First-principles data

Calculations on the etch step (*O)2SiF2 + HF(g) + HF(g) → (*O)SiF3 + *OH + HF(g) (HF breaking the Si-O back bond, with a second HF as the proton's relay; once the site has reacted with 1 HF) on amorphous SiO2 with 1.4 × 10¹⁴ free OH groups/cm² (Si center, neighbors before reaction F (1.58 Å), F (1.58 Å), O (1.59 Å) and O (1.61 Å), scission of the 1.59 Å bond, 1.45 nm² cell) with transition-state theory on HSE06-D3(BJ)//r²SCAN+rVV10 (remark: r2SCAN+rVV10 missed its lab check on barriers; one patch of a glass that a learned potential made; one site of one small amorphous model; other bonds change too; the surface is metastable, as it has a lower form) yield a log10 of the forward rate constant (s⁻¹) at 25 °C, starting from the adsorbed reactant of -10.6, a log10 of the forward rate constant (s⁻¹) at 250 °C, starting from the adsorbed reactant of -1.4 and a log10 of the forward rate constant (s⁻¹) at 600 °C, starting from the adsorbed reactant of 3.4.